Computed values

WC run on rhombohedral Al10CoMo (space group R-3), +2.4% equibiaxial strain in (0001), other strain components zero finished: DOS within ~0.4 eV of EF = 0.484 states/eV per atom
PBE run on orthorhombic Hf3O8Ti (space group C222), ε_biax = +2% in the (001) plane finished: lattice parameter along the a axis = 5.699 Å, lattice constant b = 10.60 Å, c-axis length = 5.461 Å, ρ = 7.159 g/cc, mean nearest-neighbour distance = 2.021 Å, shortest Ti–neighbor distance in the first coordination shell = 1.977 Å
r²SCAN run on ZrPt2Si3 (space group Pmc21) finished: DOS within ~0.4 eV of EF = 0.360 states/eV per atom
PBEsol run on SSeSn, sheet, uniaxially strained by +1.2% along a shortest lattice vector (remark: doubtful) finished: electron affinity (EA) = 5.48 eV